Computed values

[HSE06] BrF5 (bromine pentafluoride) [I4, no. 79]: theoretical smallest direct band-gap energy E_g,dir = 5.48 eV
[r²SCAN] V2CrB6 [P6/mmm, no. 191], NSP calculation: volume = 7.6 Å³ per atom